Computed values

Calculations on a neutral Sn vacancy in TiV5Sn2 (space group P-4m2) (32-atom cell) with PBEsol yield a density of states within about 0.4 eV of the Fermi level of 1.187 states/eV per atom.
With PBEsol, we obtain for a La-for-Ti substitution (14-fold site) in cubic Ti2Ni (space group Fd-3m) (1/16 substitution) a density of states within about 0.4 eV of the Fermi level of 1.486 states/eV per atom.